tetragonal Al$_2$CuAgS$_4$ (I-42m, no. 121) by SevenNet-l3i5 (machine-learned potential) => V/N 20 Å3/atom
DyCuPb (P4/nmm) by DFT (PBEsol) => V/N 25 Å3/atom
tetragonal Cs$_2$Cd$_2$SbBi (P4mm, no. 99) by PET-OMAD-S (machine-learned potential) => V/N 36 Å3/atom
tetragonal Pd$_2$PtCo (I-4m2, no. 119) by MACE-MPA-0 (machine-learned potential) => V/N 15 Å3/atom